{"formula": "gas-phase dissociative electron attachment e⁻ + InMe2(SH) → InMe2⁻ + SH", "xc": "r2SCAN-D4//ωB97X-D3(BJ)", "remark": "not checked against measurements", "0 K thermochemical threshold energy [eV]": 2.14}
{"formula": "amorphous indium gallium zinc oxide with an atomic ratio of In:Ga:Zn = 5:1:3", "case": "In atom (with a share of the trapped electrons; neighbours O at 2.08, 2.22, 2.28 and 2.59 Å; nearest metal In at 2.84 Å; 2.0 Å from the defect) at an O vacancy (charge 0; the missing O was bonded to 3 In and 1 Ga; nearest metals In at 2.0 Å, In at 2.1 Å, In at 2.3 Å, Ga at 2.6 Å and In at 3.5 Å)", "xc": "r2SCAN", "remark": "not checked against measurements; a learned potential made the glass; it may ionize in a larger cell; with the core hole its sign may differ", "In 1s binding energy shift without final-state effects, relative to the In average in the defect-free film [eV]": 0.37, "initial-state In 1s core-level binding energy shift relative to the same atom in the defect-free structure [eV]": 0.44}
{"formula": "the gas-phase reaction HF + SiH(OSiH3)3 → H2 + SiF(OSiH3)3", "case": "second reactant: a molecular model of a hydride; surface modeled: silica", "xc": "CCSD(T)//ωB97X-D3(BJ)", "remark": "not checked against measurements", "Δ_rH(298 K) [kJ mol⁻¹]": -146.5}
{"formula": "clean GaN(10-10)", "case": "surface Ga atom (bonded to 3 N, and to Cl of the adsorbate; 0.1 Å below the adsorbate-free surface's top heavy atom; one of 2 alike) beside the adsorbed product of the step MoO2Cl2 → MoO2Cl* + Cl*, coverage 1.01 per nm²", "xc": "r2SCAN on r2SCAN+rVV10 geometries", "remark": "the product may have lower forms", "Bader charge on Ga in the ground state [e]": 1.58, "Ga Bader charge (core-hole state, incl. hole charge) [e]": 1.89, "difference between the highest and lowest initial-state Ga 2p3/2 shifts of like atoms [eV]": 0.25}
{"formula": "hexagonal wurtzite AlN having Zn on 18.8% of its cation sites and compensating vacancies on 6.25% of its N sites", "case": "stress-free, one quasi-random Al39Zn9N45 cell", "xc": "PBEsol", "c-axis longitudinal speed of sound under open-circuit conditions [km s⁻¹]": 9.20}
{"formula": "gas-phase reaction W(CO)5(PF3) → W(CO)5 + PF3", "xc": "ωB97M(2)//PBE0-D3(BJ)", "remark": "this method missed its lab check", "BDE at 298 K [kJ mol⁻¹]": 192.0}
{"formula": "an isolated pair of neutral F and Ca atoms", "case": "lowest electronic state found, relative to the separate atoms", "xc": "scalar-relativistic Hartree-Fock", "remark": "not checked against measurements", "interaction energy at a separation of 0.9 Å [eV]": 52.43, "interaction energy at a separation of 1 Å [eV]": 33.22, "interaction energy at a separation of 1.1 Å [eV]": 21.24, "interaction energy at a separation of 1.2 Å [eV]": 13.01, "interaction energy at a separation of 1.3 Å [eV]": 7.046, "interaction energy at a separation of 1.4 Å [eV]": 2.772}
{"formula": "clean (111) surface of bixbyite In2O3", "case": "reaction InCl3(PEt3)2* + 3 H* (on O) → In vacancy holding 3 H + InCl3(PEt3)2(g) at a top In atom (originally bonded to 5 O), 1.78 nm² cell", "xc": "HSE06-D3(BJ)//r2SCAN+rVV10", "remark": "not checked against measurements; a state may be metastable", "energy required for desorption of the etch product [eV]": 2.98}
{"formula": "gaseous AlCl2(OtBu)", "case": "name: (tert-butoxo)dichloroaluminium", "xc": "ωB97M-V//ωB97X-D3(BJ)", "energy of the optimised cation relative to the vertically ionised molecule [eV]": -0.80}
{"formula": "amorphous In-Ga-Zn oxide (In:Ga:Zn = 1:1:2)", "case": "In atom (bonded to 5 O at 2.05 to 2.26 Å), defect-free, quenched sample 6", "xc": "r2SCAN", "remark": "such values missed their lab check, which had only other elements; a learned potential made the glass", "C_Q(¹¹⁵In) [MHz]": -187, "η (EFG)": 0.62}
{"formula": "C2* on Co/Si-terminated CoSi(100) with Si* preadsorbed at 13.7 nm⁻²", "case": "1.17 nm² cell", "xc": "rev-vdW-DF2", "remark": "the surface itself rearranges; the layer rearranges into a higher form than its reference, and a lower one may exist", "Bader charge on the adsorbate (net) [e]": -2.77, "ΔΦ_ads [eV]": 0.02, "harmonic ν_max of the adsorbate [cm^-1]": 1234}
{"formula": "gaseous BH2(OtBu)", "case": "name: (tert-butoxy)borane", "xc": "binary-encounter-Bethe (BEB) theory on Hartree-Fock orbitals with an ωB97M-V threshold", "remark": "not checked against measurements", "electron-impact ionization rate constant (Maxwellian EEDF, T_e = 2 eV) [m³/s]": 1.5e-16, "electron-impact ionization rate constant (Maxwellian EEDF, T_e = 3 eV) [m³/s]": 1.6e-15, "electron-impact ionization rate constant (Maxwellian EEDF, T_e = 5 eV) [m³/s]": 1.3e-14, "electron-impact ionization rate constant (Maxwellian EEDF, T_e = 10 eV) [m³/s]": 8.3e-14}
{"formula": "bare (111)-oriented copper surface", "case": "N atom (bonded to H and 2 C) of intact adsorbed imidazole, coverage 1.14 per nm²", "xc": "r2SCAN+rVV10", "N–H bond length [Å]": 1.01, "minimum N–C bond length [Å]": 1.35, "largest bond length d(N–C) [Å]": 1.38, "vertical distance above the highest heavy atom of the adsorbate-free surface [Å]": 4.2}
{"formula": "P-doped amorphous SiO2 (PSG) with eight Si atoms for every P atom (simulation cell Si32P4O74)", "case": "reaction Si-O + H2 → Si-H + H-O of one molecule with one Si-O bond, at one 1.63 Å bond picked for a low transition state, with the attacked Si bonded to 4 O, and the leaving O to 2 Si at an angle of 127° to the bond", "xc": "PBE0-D3(BJ) on r2SCAN+rVV10 geometries", "remark": "the glass is a bond-switching model", "calculated band gap at Γ of the host cell before the molecule is added [eV]": 7.93, "calculated HOMO–LUMO gap of the reactant-complex cell at Γ [eV]": 7.97, "calculated electronic gap of the cell at k = 0 in the transition state (TS) [eV]": 7.74, "calculated supercell band gap at Γ in the product state [eV]": 7.79}
{"formula": "amorphous InGaZnO4 of low density (5.53 g/cm³)", "case": "Zn atom (bonded to 5 O; 2.50 Å from the defect) at an O vacancy (charge +2; the missing O was bonded to 2 In and 2 Zn; nearest metals In at 2.0 Å, Zn at 2.5 Å, In at 2.6 Å, Zn at 3.1 Å and Zn at 3.3 Å)", "xc": "r2SCAN", "remark": "not checked against measurements; a learned potential made the glass; includes a lasting rearrangement of the glass; without the cell's charged background, about 0.2 eV higher per unit of positive charge; with the core hole its sign may differ", "Zn 1s binding energy shift without final-state effects, relative to the Zn average in the defect-free film [eV]": -0.22, "initial-state Zn 1s core-level binding energy shift relative to the same atom in the defect-free structure [eV]": 0.05}
{"formula": "CuZr2S4", "sg": "Fd-3m", "case": "r2SCAN structure", "xc": "r2SCAN", "ballistic-limit conductance per cross-sectional area, current crossing the (001) plane [×10¹⁵ S/m²]": 0.318, "ballistic-limit conductance per cross-sectional area, current crossing the (110) plane [×10¹⁵ S/m²]": 0.343, "ballistic-limit conductance per cross-sectional area, current crossing the (111) plane [×10¹⁵ S/m²]": 0.353}